Calculated properties

| formula | space group | system | method | remark | result |
|---|---|---|---|---|---|
| InGaZnO4 (indium gallium zinc oxide) | P2/m | pair made of substitutional Si on the Ga site and Zn on the Ga site (SiGa–ZnGa), cation-ordered cell, M = 1 μB at charge +1, M = 0 μB at charge 0 | DD-r2SCAN | such values missed their lab check | emission width at 0 K (electron capture at charge +1) 0.52 eV |
| alpha-quartz silicon(IV) oxide | P3221 | oxygen divacancy (VO–VO), total magnetization (μB): 1 for q = +1, 0 for q = 0, metastable minimum for q = 0 | HSE | one charge is never the lowest (negative U); such values missed their lab check | emission width at 0 K (electron capture at charge +1) 0.64 eV; emission width at 0 K (hole capture at charge 0) 0.66 eV |
| rutile titanium(IV) oxide | P42/mnm | substitutional Ir on the Ti site (IrTi), net spin moment: 3 μB for charge +2, 2 μB for charge +1 | r²SCAN | depends on the cell's size; such values missed their lab check | emission width at 0 K (electron capture at charge +2) 0.52 eV |
| Si (elemental silicon) | - | pair made of a substitutional As dopant and N at an interstitial site (As_{Si}–N_{i}), net spin moment: 0 μB for charge +2, 1 μB for charge +1 | HSE | one charge is never the lowest (negative U); the pair isn't bound at some charges; such values missed their lab check | emission width at 0 K (electron capture at charge +2) 0.07 eV |